Simulation summary

1. BaPtTe [P-6m2, No. 187]: r2SCAN+rVV10 total solar absorptance of an opaque surface 63 %, visible light transmittance of a 10 nm film 30 %, hyperbolic bandwidth 0.00 eV, average imaginary part of the interband relative permittivity (800–2500 nm) 6.6
2. NiTi2S4 [Cm]: r²SCAN total solar absorptance of an opaque surface 57 %, visible light transmittance of a 10 nm film 36 %, hyperbolic bandwidth 0.00 eV, average imaginary part of the interband relative permittivity (800–2500 nm) 19
3. ZrRh2IrB [P4/mmm]: r²SCAN total solar absorptance of an opaque surface 47 %, visible light transmittance of a 10 nm film 24 %, hyperbolic bandwidth 0.00 eV, average imaginary part of the interband relative permittivity (800–2500 nm) 31
4. Ba2Pd6GaAs [R-3m]: r²SCAN total solar absorptance of an opaque surface 48 %, visible light transmittance of a 10 nm film 27 %, hyperbolic bandwidth 0.00 eV, average imaginary part of the interband relative permittivity (800–2500 nm) 28
5. Cr5Al [Cmmm]: r²SCAN total solar absorptance of an opaque surface 46 %, visible light transmittance of a 10 nm film 21 %, hyperbolic bandwidth 0.00 eV, average imaginary part of the interband relative permittivity (800–2500 nm) 23
6. BaSrIn2Sn2 [P63/mmc, No. 194]: r²SCAN total solar absorptance of an opaque surface 47 %, visible light transmittance of a 10 nm film 17 %, hyperbolic bandwidth 0.00 eV, average imaginary part of the interband relative permittivity (800–2500 nm) 14
7. HoPdAs [Pnma]: r²SCAN total solar absorptance of an opaque surface 55 %, visible light transmittance of a 10 nm film 24 %, hyperbolic bandwidth 0.00 eV, average imaginary part of the interband relative permittivity (800–2500 nm) 10
8. SrPb2Sb2 [R-3m, No. 166]: r2SCAN+rVV10 total solar absorptance of an opaque surface 51 %, visible light transmittance of a 10 nm film 17 %, hyperbolic bandwidth 0.00 eV, average imaginary part of the interband relative permittivity (800–2500 nm) 6.1
9. HfRhP [Pnma]: r²SCAN total solar absorptance of an opaque surface 48 %, visible light transmittance of a 10 nm film 19 %, hyperbolic bandwidth 0.00 eV, average imaginary part of the interband relative permittivity (800–2500 nm) 21
10. TaRuIrZn [F-43m, No. 216]: r²SCAN total solar absorptance of an opaque surface 47 %, visible light transmittance of a 10 nm film 17 %, average imaginary part of the interband relative permittivity (800–2500 nm) 21
11. Ti6Al2O [Fm-3m, No. 225]: r²SCAN total solar absorptance of an opaque surface 43 %, visible light transmittance of a 10 nm film 22 %, average imaginary part of the interband relative permittivity (800–2500 nm) 50
12. Sn6TeSe2S3 [C2/m, No. 12]: r2SCAN+rVV10 total solar absorptance of an opaque surface 49 %, visible light transmittance of a 10 nm film 17 %, hyperbolic bandwidth 0.00 eV, average imaginary part of the interband relative permittivity (800–2500 nm) 12
13. YSc2GaC [P4/mmm, No. 123]: r²SCAN total solar absorptance of an opaque surface 53 %, visible light transmittance of a 10 nm film 20 %, hyperbolic bandwidth 0.00 eV, average imaginary part of the interband relative permittivity (800–2500 nm) 16
14. AgAsSe [P21, No. 4]: r²SCAN total solar absorptance of an opaque surface 64 %, visible light transmittance of a 10 nm film 38 %, hyperbolic bandwidth 0.00 eV, average imaginary part of the interband relative permittivity (800–2500 nm) 3.2
15. rock-salt tin(II) sulfide: r²SCAN total solar absorptance of an opaque surface 48 %, visible light transmittance of a 10 nm film 14 %, average imaginary part of the interband relative permittivity (800–2500 nm) 15
16. Sr2NiO3Cl [P4/nmm, No. 129]: r2SCAN+U total solar absorptance of an opaque surface 81 %, visible light transmittance of a 10 nm film 80 %, hyperbolic bandwidth 0.16 eV, average imaginary part of the interband relative permittivity (800–2500 nm) 6.2
17. TaNiRhZn [F-43m, No. 216]: r²SCAN total solar absorptance of an opaque surface 46 %, visible light transmittance of a 10 nm film 21 %, average imaginary part of the interband relative permittivity (800–2500 nm) 47
18. SrMnFeP2 [I-4m2, No. 119]: r²SCAN total solar absorptance of an opaque surface 60 %, visible light transmittance of a 10 nm film 34 %, hyperbolic bandwidth 0.00 eV, average imaginary part of the interband relative permittivity (800–2500 nm) 11
19. BaCu2P4 [Fddd, No. 70]: r²SCAN total solar absorptance of an opaque surface 61 %, visible light transmittance of a 10 nm film 30 %, hyperbolic bandwidth 0.00 eV, average imaginary part of the interband relative permittivity (800–2500 nm) 7.0
20. Ru2ZrSn [P4/mmm, No. 123]: r²SCAN total solar absorptance of an opaque surface 50 %, visible light transmittance of a 10 nm film 21 %, hyperbolic bandwidth 0.00 eV, average imaginary part of the interband relative permittivity (800–2500 nm) 23
21. YCuO3 [P63cm, No. 185]: r²SCAN total solar absorptance of an opaque surface 70 %, visible light transmittance of a 10 nm film 59 %, hyperbolic bandwidth 0.00 eV, average imaginary part of the interband relative permittivity (800–2500 nm) 6.6
22. CuScTiS4 [Imma, No. 74]: r²SCAN total solar absorptance of an opaque surface 63 %, visible light transmittance of a 10 nm film 41 %, hyperbolic bandwidth 0.00 eV, average imaginary part of the interband relative permittivity (800–2500 nm) 7.2
23. NiRuGe2 [Pmc21, No. 26]: r²SCAN total solar absorptance of an opaque surface 48 %, visible light transmittance of a 10 nm film 23 %, hyperbolic bandwidth 0.00 eV, average imaginary part of the interband relative permittivity (800–2500 nm) 30
24. mercuric selenide (HgSe) [P42/mnm, No. 136]: r2SCAN+rVV10 total solar absorptance of an opaque surface 72 %, visible light transmittance of a 10 nm film 54 %, hyperbolic bandwidth 0.00 eV, average imaginary part of the interband relative permittivity (800–2500 nm) 3.7
25. TmPdAs [Pnma, No. 62]: r²SCAN total solar absorptance of an opaque surface 55 %, visible light transmittance of a 10 nm film 23 %, hyperbolic bandwidth 0.00 eV, average imaginary part of the interband relative permittivity (800–2500 nm) 9.4
26. molybdenum digermanide (MoGe2) [Pnma, No. 62]: r²SCAN total solar absorptance of an opaque surface 54 %, visible light transmittance of a 10 nm film 21 %, hyperbolic bandwidth 0.00 eV, average imaginary part of the interband relative permittivity (800–2500 nm) 8.4
27. Sr5Sn3 [I4/mcm, No. 140]: r²SCAN total solar absorptance of an opaque surface 56 %, visible light transmittance of a 10 nm film 21 %, hyperbolic bandwidth 0.00 eV, average imaginary part of the interband relative permittivity (800–2500 nm) 7.9
28. marcasite-type chromium diantimonide: r²SCAN total solar absorptance of an opaque surface 47 %, visible light transmittance of a 10 nm film 18 %, hyperbolic bandwidth 0.00 eV, average imaginary part of the interband relative permittivity (800–2500 nm) 21
29. lanthanum manganite (LaMnO3) [P63/mmc, No. 194]: r2SCAN+U total solar absorptance of an opaque surface 85 %, visible light transmittance of a 10 nm film 86 %, hyperbolic bandwidth 0.00 eV, average imaginary part of the interband relative permittivity (800–2500 nm) 2.2
30. BaSrAuGe2Si [Fmmm, No. 69]: r²SCAN total solar absorptance of an opaque surface 56 %, visible light transmittance of a 10 nm film 28 %, hyperbolic bandwidth 0.00 eV, average imaginary part of the interband relative permittivity (800–2500 nm) 22
31. CeReH9 [P63/mmc, No. 194]: r²SCAN total solar absorptance of an opaque surface 79 %, visible light transmittance of a 10 nm film 86 %, hyperbolic bandwidth 0.00 eV, average imaginary part of the interband relative permittivity (800–2500 nm) 7.3
32. Zr4Ru7Ge6 [Im-3m]: r²SCAN total solar absorptance of an opaque surface 45 %, visible light transmittance of a 10 nm film 12 %, average imaginary part of the interband relative permittivity (800–2500 nm) 30